{"compound": "pyrite-type SiP2", "space_group": "Pa-3", "system": "r2SCAN structure", "method": "LAK", "product ρλ of resistivity and mean free path (constant mean free path) [×10⁻¹⁶ Ω m²]": 69.8}
{"compound": "NaPd3H2", "space_group": "Cmmm, No. 65", "system": "r2SCAN-optimized geometry with lattice parameters c < a < b", "method": "LAK", "product ρλ of resistivity and mean free path (constant mean free path, along a) [×10⁻¹⁶ Ω m²]": 24.0, "product ρλ of resistivity and mean free path (constant mean free path, along b) [×10⁻¹⁶ Ω m²]": 20.5, "product ρλ of resistivity and mean free path (constant mean free path, along c) [×10⁻¹⁶ Ω m²]": 10.5, "product ρλ of resistivity and mean free path (constant mean free path, from the conductivity's mean over directions) [×10⁻¹⁶ Ω m²]": 16.2}
{"compound": "Ca3Pd2", "space_group": "R-3, No. 148", "system": "after r2SCAN structural relaxation", "method": "PBEsol", "product ρλ of resistivity and mean free path (constant mean free path, along a) [×10⁻¹⁶ Ω m²]": 35.1, "product ρλ of resistivity and mean free path (constant mean free path, along c) [×10⁻¹⁶ Ω m²]": 26.1, "product ρλ of resistivity and mean free path (constant mean free path, from the conductivity's mean over directions) [×10⁻¹⁶ Ω m²]": 31.5}
{"compound": "Hf2CoP", "space_group": "P21/m", "system": "r2SCAN structure, axes b < a < c", "method": "r²SCAN", "product ρλ of resistivity and mean free path (constant mean free path, from the conductivity's mean over directions) [×10⁻¹⁶ Ω m²]": 15.1}
{"compound": "CaCu5-type LaCu5", "space_group": "P6/mmm, No. 191", "system": "after r2SCAN structural relaxation", "method": "r²SCAN", "product ρλ of resistivity and mean free path (constant mean free path, along a) [×10⁻¹⁶ Ω m²]": 13.6, "product ρλ of resistivity and mean free path (constant mean free path, along c) [×10⁻¹⁶ Ω m²]": 6.64, "product ρλ of resistivity and mean free path (constant mean free path, from the conductivity's mean over directions) [×10⁻¹⁶ Ω m²]": 10.1}
{"compound": "CsCl-type ScCu", "system": "after r2SCAN structural relaxation", "method": "LAK", "product ρλ of resistivity and mean free path (constant mean free path) [×10⁻¹⁶ Ω m²]": 8.87}
{"compound": "antiperovskite Ca3AuN", "system": "after r2SCAN structural relaxation", "method": "LAK", "product ρλ of resistivity and mean free path (constant mean free path) [×10⁻¹⁶ Ω m²]": 19.9}
{"compound": "W3CoB3", "space_group": "Cmcm", "system": "r2SCAN structure, axes a < b < c", "method": "PBEsol", "product ρλ of resistivity and mean free path (constant mean free path, along a) [×10⁻¹⁶ Ω m²]": 17.1, "product ρλ of resistivity and mean free path (constant mean free path, along b) [×10⁻¹⁶ Ω m²]": 24.3, "product ρλ of resistivity and mean free path (constant mean free path, along c) [×10⁻¹⁶ Ω m²]": 13.0, "product ρλ of resistivity and mean free path (constant mean free path, from the conductivity's mean over directions) [×10⁻¹⁶ Ω m²]": 17.0}